Simulation summary

monoclinic lanthanum tantalate (space group P21/c), barium substituting for lanthanum, 1-in-4 replacement / hybrid DFT (HSE06) (remark: doubtful: it includes the strain energy of another functional's geometry) / substitution energy E_sub 4.6 eV
Sn3Ge2Si2 (space group P1), arsenic substituting for silicon (next to 3 Ge and 1 Si), 1-in-8 replacement / GAM (remark: doubtful) / substitution energy E_sub 0.1 eV
kesterite MgCu2SnSe4, bismuth substituting for tin, 1-in-4 replacement / MACE-MPA-0 (machine-learned potential) / substitution energy E_sub 0.6 eV
D03-ordered triiron aluminide, calcium substituting for iron (next to 4 Al and 4 Fe), 1-in-24 replacement / SevenNet-0 (machine-learned potential) / substitution energy E_sub 2.8 eV
1T-tantalum disulfide, copper substituting for tantalum, 1-in-9 replacement / rVV10 / substitution energy E_sub 2.5 eV
Fe11Si (iron silicide) (space group C2/m), osmium substituting for iron (site 1 of 5), 1-in-33 replacement / r2SCAN+rVV10 / substitution energy E_sub 0.6 eV
Zr3Cr8Al intermetallic (space group P3m1), tungsten substituting for zirconium (next to 12 Cr and 4 Zr), 1-in-9 replacement / PET-OMAD-S (machine-learned potential) / substitution energy E_sub 0.3 eV
SrCu2SnSb2 (strontium copper tin antimonide) (space group P-3m1), germanium substituting for antimony, 1-in-8 replacement / AM05 (remark: doubtful: it includes the strain energy of another functional's geometry) / substitution energy E_sub 0.5 eV
CuCr2Se4 (copper chromium selenide) (space group I41/amd), gallium substituting for copper, 1-in-4 replacement / DFT (LDA) (remark: doubtful: it includes the strain energy of another functional's geometry) / substitution energy E_sub -0.5 eV
Ti2AlC MAX phase, tungsten substituting for aluminum, 1-in-8 replacement / DFT (PBEsol) / substitution energy E_sub 2.6 eV
Cu2ZnSnO4 (space group C2/m), Cd substituting for Zn, 1 in 4 / SevenNet-l3i5 (machine-learned potential) / substitution energy E_sub 0.7 eV
Ti4AuC2As (space group P-6m2), silver substituting for gold, 1-in-4 replacement / hybrid DFT (HSE06) (remark: doubtful: it includes the strain energy of another functional's geometry) / substitution energy E_sub 0.7 eV
Ga2SeS (space group R3m), antimony substituting for sulfur, 1-in-7 replacement / PET-MAD-S 1.6 (machine-learned potential) (remark: doubtful: it includes the strain energy of another functional's geometry) / substitution energy E_sub 2.0 eV
Cd5Zn3Se6Te2 (space group R3m), copper substituting for zinc (site 1 of 3), 1-in-9 replacement / DFT (r2SCAN) / substitution energy E_sub 1.4 eV
HfTiSb (space group P4/nmm), Bi substituting for Sb, 1 in 8 / DFT (r2SCAN) / substitution energy E_sub 1.2 eV
Y8As4P3S (space group R-3m), selenium substituting for phosphorus, 1-in-6 replacement / hybrid DFT (HSE06) / substitution energy E_sub -0.6 eV
SrMg4Pd2 intermetallic (space group P42/mnm), gold substituting for palladium, 1-in-8 replacement / MACE-MPA-0 (machine-learned potential) / substitution energy E_sub -0.1 eV
CsMnF4 (cesium manganese fluoride) (space group P4/n), zinc substituting for manganese, 1-in-4 replacement / DFT (r2SCAN) / substitution energy E_sub 1.9 eV
In3AlAsSb3 (space group P3m1), sulfur substituting for arsenic, 1-in-4 replacement / hybrid DFT (HSE06) / substitution energy E_sub 0.2 eV
Sc3Pd2Ge4 (scandium palladium germanide) (space group C2/m), arsenic substituting for germanium (9-fold site), 1-in-12 replacement / hybrid DFT (HSE06) / substitution energy E_sub -0.5 eV
1T-titanium disulfide (space group P-3m1), nickel substituting for titanium, 1-in-9 replacement / hybrid DFT (HSE06) (remark: doubtful: it includes the strain energy of another functional's geometry) / substitution energy E_sub 4.3 eV
beryllium diphosphide (space group C2/c), indium substituting for phosphorus (site 2 of 5), 1-in-32 replacement / hybrid DFT (HSE06) (remark: doubtful: it includes the strain energy of another functional's geometry) / substitution energy E_sub 2.6 eV
Ni2AgIn (space group P-3m1), Mg substituting for In (6-fold site), 1 in 9 / PET-MAD-S 1.6 (machine-learned potential) / substitution energy E_sub 0.4 eV
tantalum nitride (space group P-62m), chlorine substituting for nitrogen, 1-in-18 replacement / PET-MAD-S 1.6 (machine-learned potential) / substitution energy E_sub 5.1 eV
K3Ag2F7 (potassium silver fluoride) (space group Ccce), zinc substituting for silver, 1-in-4 replacement / DFT (PBEsol) / substitution energy E_sub -3.4 eV
stibnite antimony trisulfide, cadmium substituting for antimony (3-fold site), 1-in-16 replacement / r2SCAN+D3(BJ) / substitution energy E_sub 0.3 eV
ScHfPd4Ga2 intermetallic (space group P-6m2), zirconium substituting for hafnium, 1-in-4 replacement / DFT (r2SCAN) / substitution energy E_sub -0.1 eV
BeGePAs (space group I212121), bismuth substituting for phosphorus, 1-in-16 replacement / DFT (PBEsol) / substitution energy E_sub 1.5 eV
Mo2SSeTe2, bismuth substituting for selenium in a sheet, 1-in-6 replacement / DFT (PBEsol) / substitution energy E_sub 2.2 eV
Mg5ZnGa2 intermetallic (space group P63/mmc), indium substituting for zinc, 1-in-6 replacement / WC (remark: doubtful: it includes the strain energy of another functional's geometry) / substitution energy E_sub 0.3 eV
Ti6Ga2C (space group P-62m), Nb substituting for Ti (14-fold site), 1 in 18 / PET-OMAD-S (machine-learned potential) / substitution energy E_sub 0.2 eV
HfGe3O8 (space group P2/m), silver substituting for germanium (site 2 of 2), 1-in-12 replacement / PET-OMat-S (machine-learned potential) / substitution energy E_sub 6.4 eV